First-principles data

Calculations on rutile TiO2 with 1 Zn for Ti and 2 Sb for Ti in 8 formula units (lowest arrangement found, stress-free, space group Imm2, the ideal rutile cell's axes a ≤ b, single domain at 0 K and fixed strain) with DFT (LDA) (remark: the same calculation in r2SCAN+rVV10 missed its lab check; functionals disagree over twofold along one direction; the cell is polar, so this may be a frozen ferroelectric's response; undoped rutile TiO2 comes out much too soft) yield an orientationally averaged static dielectric constant of 80.7, a zero-frequency relative permittivity along a of 104, a static permittivity in the b direction of 104 and a c-axis static κ of 33.4.
Calculations on cation-codoped polar orthorhombic HfO2 containing Y (12.5% of cation sites) and Ta (12.5% of cation sites) (zero stress, one Hf24Y4Ta4O64 special quasirandom structure (SQS)) with DFT-r2SCAN yield a tr(ε^S)/3 (static, relative) of 23.4, a clamped static relative permittivity along a (long axis) of 20.4, a static dielectric tensor component ε22 at constant strain of 25.8 and an εcc(0) at fixed strain, c being the polar axis of 24.1.
With DFT (LDA), we obtain for polar orthorhombic HfO2 (space group Pca2_1) with 6.25% of the cations replaced by Nb and 3.12% of the anions replaced by N (zero stress, one Hf30Nb2O62N2 special quasirandom structure (SQS)) a tr(ε^S)/3 (static, relative) of 22.3, a clamped static relative permittivity along a (long axis) of 19.7, a static dielectric tensor component ε22 at constant strain of 24.7 and an εcc(0) at fixed strain, c being the polar axis of 22.6.
Calculations on tetragonal (P42/nmc) HfO2 doped with 6.25 at.% Si (cation basis) (film constrained in plane to the (111) net of the polar phase, biaxially strained by -3%, own lowest-energy orientation, alloy modeled by one Hf30Si2O64 SQS) with DFT-PBEsol (remark: the same calculation in r2SCAN+rVV10 missed its lab check; the tetragonal cell is distorted, and is tetragonal only on average) yield a tr(ε^S)/3 (static, relative) of 22.0, a zero-frequency out-of-plane permittivity, strain-clamped, with the fourfold axis roughly 55° from the film normal of 19.9, a minimum principal static dielectric constant (clamped, constant strain) of 18.2, an intermediate principal clamped static permittivity ε^S of 20.2 and a largest principal static dielectric constant at fixed strain of 27.8.
Calculations on t-phase (P42/nmc) HfO2 containing 12.5 at.% Y on a cation basis and compensating V_O on 3.12% of the O sites, with Y successively filling adjacent cation planes parallel to (001) of the polar phase (Hf28Y4O62 supercell, cell shape and volume relaxed to zero stress) with r²SCAN+rVV10 (remark: this method missed its lab check; the tetragonal cell is distorted, and is tetragonal only on average) yield a tr(ε^S)/3 (static, relative) of 28.3, a minimum principal static dielectric constant (clamped, constant strain) of 23.6, an intermediate principal clamped static permittivity ε^S of 30.3 and a largest principal static dielectric constant at fixed strain of 31.1.
Calculations on monoclinic ZrO2, space group P21/c, with Ti substituted on 6.25% of the cation sublattice (film constrained in plane to the (001) net of the polar phase, biaxially strained by +3%, own lowest-energy orientation, alloy modeled by one Zr30Ti2O64 SQS) with r²SCAN+rVV10 (remark: not checked against measurements) yield a tr(ε^S)/3 (static, relative) of 21.5, a clamped static ε⊥ with the long axis and the twofold axis in-plane of 24.4, an ε∞ (mean) of 4.96, a minimum principal static dielectric constant (clamped, constant strain) of 17.4, an intermediate principal clamped static permittivity ε^S of 22.5 and a largest principal static dielectric constant at fixed strain of 24.7.
With DFT-PBEsol, we obtain for rutile TiO2 with 1 Ca_Ti and 1 V_O per 8-f.u. cell (lowest-energy configuration found, relaxed at zero stress, space group Cm, ideal rutile axes a ≤ b, single domain, clamped, 0 K) (remark: the same calculation in r2SCAN+rVV10 missed its lab check; undoped rutile TiO2 comes out much too soft) an orientationally averaged static dielectric constant of 30.6, a zero-frequency relative permittivity along a of 30.4, a static permittivity in the b direction of 30.4 and a c-axis static κ of 30.8.
Calculations on titanium-doped HfO2 in the polar Pca2_1 phase, Ti on 6.25% of cation sites ((111) growth plane, -2% biaxial strain, disorder represented by a single quasi-random Hf30Ti2O64 supercell) with DFT-r2SCAN (remark: not checked against measurements) yield a tr(ε^S)/3 (static, relative) of 22.0, an εzz^S (static, z along the film normal) of 23.8, an ε∞ (mean) of 4.86, a clamped static relative permittivity along a (long axis) of 19.7, a static dielectric tensor component ε22 at constant strain of 23.9 and an εcc(0) at fixed strain, c being the polar axis of 22.6.
Calculations on B-doped tetragonal (P42/nmc) HfO2 with B on 12.5% of cation sites and compensating vacancies on 3.12% of O sites (zero stress, one Hf28B4O62 special quasirandom structure (SQS)) with DFT (LDA) (remark: the same calculation in r2SCAN+rVV10 missed its lab check; the tetragonal cell is distorted, and is tetragonal only on average; the cell is held, and may deform if free; linear only in small fields) yield a tr(ε^S)/3 (static, relative) of 27.4, a minimum principal static dielectric constant (clamped, constant strain) of 18.2, an intermediate principal clamped static permittivity ε^S of 30.6 and a largest principal static dielectric constant at fixed strain of 33.5.
Calculations on P21/c HfO2 with 6.25% of the cations replaced by Y and 6.25% by Ta (film constrained in plane to the (001) net of the polar phase, biaxially strained by -2%, own lowest-energy orientation, alloy modeled by one Hf28Y2Ta2O64 SQS) with r²SCAN+rVV10 (remark: not checked against measurements) yield a tr(ε^S)/3 (static, relative) of 17.0, an out-of-plane static permittivity at fixed strain, long axis along the film normal and twofold axis in plane of 14.6, an ε∞ (mean) of 4.64, a minimum principal static dielectric constant (clamped, constant strain) of 14.2, an intermediate principal clamped static permittivity ε^S of 18.0 and a largest principal static dielectric constant at fixed strain of 18.8.
With DFT-r2SCAN, we obtain for Mg-doped polar orthorhombic Hf0.5Zr0.5O2 (Pca2₁) with Mg on 6.25% of cation sites and charge-compensating vacancies on 3.12% of O sites ((001) growth plane, 0% biaxial strain, disorder represented by a single quasi-random Hf15Zr15Mg2O62 supercell) (remark: not checked against measurements) a tr(ε^S)/3 (static, relative) of 23.7, an εzz^S (static, z along the film normal) of 26.4, an ε∞ (mean) of 4.73, a clamped static relative permittivity along a (long axis) of 20.1, a static dielectric tensor component ε22 at constant strain of 24.6 and an εcc(0) at fixed strain, c being the polar axis of 26.4.
Calculations on Bi-doped polar orthorhombic ZrO2 (Pca2₁) with Bi on 12.5% of cation sites and charge-compensating vacancies on 3.12% of O sites (zero stress, one Zr28Bi4O62 special quasirandom structure (SQS)) with DFT-HSE06 yield a tr(ε^S)/3 (static, relative) of 28.4, a clamped static relative permittivity along a (long axis) of 23.6, a static dielectric tensor component ε22 at constant strain of 29.1 and an εcc(0) at fixed strain, c being the polar axis of 32.6.
Calculations on Gd-doped polar orthorhombic Hf0.5Zr0.5O2 (Pca2₁) with Gd on 6.25% of cation sites and charge-compensating vacancies on 1.56% of O sites ((001) growth plane, -3% biaxial strain, disorder represented by a single quasi-random Hf15Zr15Gd2O63 supercell) with DFT (LDA) (remark: not checked against measurements) yield a tr(ε^S)/3 (static, relative) of 22.0, an εzz^S (static, z along the film normal) of 25.3, an ε∞ (mean) of 5.30, a clamped static relative permittivity along a (long axis) of 18.5, a static dielectric tensor component ε22 at constant strain of 22.4 and an εcc(0) at fixed strain, c being the polar axis of 25.3.
With DFT-r2SCAN, we obtain for tetragonal (P42/nmc) Hf0.5Zr0.5O2 with Ga on 12.5% of the cation sites and compensating vacancies on 3.12% of the O sites (clamped to the polar phase's (111) plane at 0% biaxial strain, in its own lowest orientation, one quasi-random Hf14Zr14Ga4O62 cell) (remark: the same calculation in r2SCAN+rVV10 missed its lab check; the tetragonal cell is distorted, and is tetragonal only on average; linear only in small fields) a tr(ε^S)/3 (static, relative) of 28.2, a zero-frequency out-of-plane permittivity, strain-clamped, with the fourfold axis roughly 55° from the film normal of 26.2, a minimum principal static dielectric constant (clamped, constant strain) of 21.2, an intermediate principal clamped static permittivity ε^S of 29.4 and a largest principal static dielectric constant at fixed strain of 34.0.
Calculations on aluminum and titanium co-doped monoclinic Hf0.5Zr0.5O2 (P21/c) on 12.5% and 6.25% of cation sites respectively, with 3.12% of O sites vacant for charge compensation (zero stress, one Hf13Zr13Al4Ti2O62 special quasirandom structure (SQS)) with DFT-HSE06 yield a tr(ε^S)/3 (static, relative) of 18.4, a minimum principal static dielectric constant (clamped, constant strain) of 16.0, an intermediate principal clamped static permittivity ε^S of 18.9 and a largest principal static dielectric constant at fixed strain of 20.5.
Calculations on polar orthorhombic ZrO2 (space group Pca2_1) with 6.25% of the cations replaced by Al and 3.12% of the anions replaced by F (zero stress, one Zr30Al2O62F2 special quasirandom structure (SQS)) with r²SCAN+rVV10 yield a tr(ε^S)/3 (static, relative) of 25.4, a clamped static relative permittivity along a (long axis) of 20.8, a static dielectric tensor component ε22 at constant strain of 26.7 and an εcc(0) at fixed strain, c being the polar axis of 28.5.
Calculations on O-deficient, Ca-doped monoclinic ZrO2 (P21/c), 3.12% of cation sites holding Ca and 1.56% of O sites empty for charge neutrality (film constrained in plane to the (001) net of the polar phase, biaxially strained by -2%, own lowest-energy orientation, alloy modeled by one Zr31CaO63 SQS) with DFT (LDA) (remark: not checked against measurements) yield a tr(ε^S)/3 (static, relative) of 18.3, an out-of-plane static permittivity at fixed strain, long axis along the film normal and twofold axis in plane of 15.6, an ε∞ (mean) of 5.26, a minimum principal static dielectric constant (clamped, constant strain) of 15.5, an intermediate principal clamped static permittivity ε^S of 19.2 and a largest principal static dielectric constant at fixed strain of 20.3.
Calculations on O-deficient, Sr-doped monoclinic Hf0.5Zr0.5O2 (P21/c), 3.12% of cation sites holding Sr and 1.56% of O sites empty for charge neutrality (film constrained in plane to the (001) net of the polar phase, biaxially strained by +2%, own lowest-energy orientation, alloy modeled by one Zr16Hf15SrO63 SQS) with DFT-r2SCAN (remark: not checked against measurements) yield a tr(ε^S)/3 (static, relative) of 19.0, a clamped static ε⊥ with the long axis and the twofold axis in-plane of 21.3, an ε∞ (mean) of 4.63, a minimum principal static dielectric constant (clamped, constant strain) of 16.1, an intermediate principal clamped static permittivity ε^S of 19.6 and a largest principal static dielectric constant at fixed strain of 21.4.
Calculations on perovskite SrTiO3 ((111) film clamped to the lattice of SrVO3, space group P-1, pseudocubic axes a ≤ b ≤ c, single domain at 0 K and fixed strain) with DFT (LDA) (remark: the same calculation in r2SCAN+rVV10 missed its lab check; functionals disagree over twofold along one direction; omits the quantum motion that keeps real SrTiO3 non-polar) yield an orientationally averaged static dielectric constant of 190, a zero-frequency dielectric constant for E ⊥ film plane of 224, a zero-frequency relative permittivity along a of 192, a static permittivity in the b direction of 196 and a c-axis static κ of 182.
Calculations on anatase TiO2 with 1 Zn for Ti and 1 O vacancy in 16 formula units (lowest arrangement found, stress-free, space group Pm, the ideal anatase cell's axes a ≤ b, single domain at 0 K and fixed strain) with DFT-PBEsol (remark: the same calculation in r2SCAN+rVV10 missed its lab check; the cell is polar, so this may be a frozen ferroelectric's response) yield an orientationally averaged static dielectric constant of 49.0, a zero-frequency relative permittivity along a of 55.7, a static permittivity in the b direction of 65.6 and a c-axis static κ of 25.8.
With DFT-PBEsol, we obtain for a rutile TiO2/HfO2 (110) superlattice (period of 2 + 1 cation planes, zero-stress cell, P-1 symmetry, axes of the ideal rutile cell with a ≤ b, single domain, constant strain, T = 0 K) (remark: the same calculation in r2SCAN+rVV10 missed its lab check; the rutile cell can't hold a distortion that may lower it; undoped rutile TiO2 comes out much too soft) an orientationally averaged static dielectric constant of 73.5, an out-of-plane static relative permittivity of 65.8, a zero-frequency relative permittivity along a of 46.5, a static permittivity in the b direction of 48.6 and a c-axis static κ of 125.
With r²SCAN+rVV10, we obtain for polar orthorhombic (Pca21) ZrO2 with Co on 6.25% of the cation sites and compensating vacancies on 3.12% of the O sites (stress-free, one quasi-random Zr30Co2O62 cell) a tr(ε^S)/3 (static, relative) of 24.9, a clamped static relative permittivity along a (long axis) of 21.1, a static dielectric tensor component ε22 at constant strain of 25.6 and an εcc(0) at fixed strain, c being the polar axis of 27.9.
Calculations on Al-doped polar orthorhombic Hf0.5Zr0.5O2 (Pca2₁) with Al on 6.25% of cation sites and charge-compensating vacancies on 1.56% of O sites ((001) growth plane, 0% biaxial strain, disorder represented by a single quasi-random Hf15Zr15Al2O63 supercell) with DFT (LDA) (remark: not checked against measurements) yield a tr(ε^S)/3 (static, relative) of 24.9, an εzz^S (static, z along the film normal) of 28.6, an ε∞ (mean) of 5.22, a clamped static relative permittivity along a (long axis) of 20.6, a static dielectric tensor component ε22 at constant strain of 25.5 and an εcc(0) at fixed strain, c being the polar axis of 28.6.
With DFT-PBEsol, we obtain for Al/Cl co-substituted anatase TiO2 with 1 Al on the Ti sublattice and 1 Cl on the O sublattice per 16 f.u. (lowest in energy of the arrangements tried, relaxed to σij = 0, P1 space group, ideal anatase frame with a ≤ b, one domain, fixed-strain response at 0 K) (remark: the same calculation in r2SCAN+rVV10 missed its lab check; the cell is polar, so this may be a frozen ferroelectric's response) an orientationally averaged static dielectric constant of 53.5, a zero-frequency relative permittivity along a of 51.4, a static permittivity in the b direction of 79.5 and a c-axis static κ of 29.5.
With DFT-HSE06, we obtain for (Gd, Ta)-codoped t-ZrO2 (P42/nmc) with dopants on 12.5% and 12.5% of cation sites, respectively (zero stress, one Zr24Gd4Ta4O64 special quasirandom structure (SQS)) (remark: the same calculation in r2SCAN+rVV10 missed its lab check) a tr(ε^S)/3 (static, relative) of 40.4, a minimum principal static dielectric constant (clamped, constant strain) of 24.2, an intermediate principal clamped static permittivity ε^S of 47.5 and a largest principal static dielectric constant at fixed strain of 49.5.
With DFT (LDA), we obtain for P42/nmc-phase Hf0.5Zr0.5O2 with 6.25% Al and 6.25% Sc cation substitution, compensated by vacancies on 3.12% of the O sites (zero stress, one Hf14Zr14Al2Sc2O62 special quasirandom structure (SQS)) (remark: the same calculation in r2SCAN+rVV10 missed its lab check; the tetragonal cell is distorted, and is tetragonal only on average; the cell is held, and may deform if free; linear only in small fields) a tr(ε^S)/3 (static, relative) of 35.2, a minimum principal static dielectric constant (clamped, constant strain) of 24.0, an intermediate principal clamped static permittivity ε^S of 32.9 and a largest principal static dielectric constant at fixed strain of 48.8.
With DFT-PBEsol, we obtain for O-deficient, Y-doped monoclinic HfO2 (P21/c), 6.25% of cation sites holding Y and 1.56% of O sites empty for charge neutrality (film constrained in plane to the (111) net of the polar phase, biaxially strained by +3%, own lowest-energy orientation, alloy modeled by one Hf30Y2O63 SQS) (remark: not checked against measurements) a tr(ε^S)/3 (static, relative) of 19.4, a static εzz at fixed strain, z along the film normal, the long axis at about 55° and the twofold axis at about 55° to z, and z within the obtuse angle of 19.3, an ε∞ (mean) of 5.01, a minimum principal static dielectric constant (clamped, constant strain) of 16.0, an intermediate principal clamped static permittivity ε^S of 20.0 and a largest principal static dielectric constant at fixed strain of 22.2.
With DFT-HSE06, we obtain for tetragonal (P42/nmc) HfO2 with La on 12.5% of the cation sites and Ta on 12.5% of the cation sites (stress-free, one quasi-random Hf24La4Ta4O64 cell) (remark: the same calculation in r2SCAN+rVV10 missed its lab check; the tetragonal cell is distorted, and is tetragonal only on average) a tr(ε^S)/3 (static, relative) of 35.4, a minimum principal static dielectric constant (clamped, constant strain) of 21.6, an intermediate principal clamped static permittivity ε^S of 37.7 and a largest principal static dielectric constant at fixed strain of 46.7.
Calculations on polar orthorhombic (Pca2_1) ZrO2, Y on 6.25% of cation sites, Ge on 3.12% of cation sites, compensating O vacancies on 1.56% of O sites (zero stress, one Zr29Y2GeO63 special quasirandom structure (SQS)) with DFT (LDA) yield a tr(ε^S)/3 (static, relative) of 27.3, a clamped static relative permittivity along a (long axis) of 21.8, a static dielectric tensor component ε22 at constant strain of 27.5 and an εcc(0) at fixed strain, c being the polar axis of 32.6.
With r²SCAN+rVV10, we obtain for ZrO2 in the tetragonal P42/nmc structure with Sc replacing 12.5% of the cations and F replacing 6.25% of the anions (zero stress, one Zr28Sc4O60F4 special quasirandom structure (SQS)) (remark: this method missed its lab check) a tr(ε^S)/3 (static, relative) of 48.8, a minimum principal static dielectric constant (clamped, constant strain) of 18.8, an intermediate principal clamped static permittivity ε^S of 50.2 and a largest principal static dielectric constant at fixed strain of 77.3.
With r²SCAN+rVV10, we obtain for Hf0.5Zr0.5O2, polar orthorhombic phase (Pca21) ((111) growth plane, -1% biaxial strain, disorder represented by a single quasi-random Hf16Zr16O64 supercell) (remark: not checked against measurements) a tr(ε^S)/3 (static, relative) of 22.2, an εzz^S (static, z along the film normal) of 22.9, an ε∞ (mean) of 4.91, a clamped static relative permittivity along a (long axis) of 19.5, a static dielectric tensor component ε22 at constant strain of 23.9 and an εcc(0) at fixed strain, c being the polar axis of 23.2.
With DFT-PBEsol, we obtain for P21/c HfO2 (in-plane cell vectors of the polar phase's (001) plane scaled by +1% biaxial strain, own orientation of lowest energy) (remark: not checked against measurements) a tr(ε^S)/3 (static, relative) of 18.9, an out-of-plane static permittivity at fixed strain, long axis along the film normal and twofold axis in plane of 15.5, an ε∞ (mean) of 4.98, a minimum principal static dielectric constant (clamped, constant strain) of 15.3, an intermediate principal clamped static permittivity ε^S of 20.3 and a largest principal static dielectric constant at fixed strain of 21.2.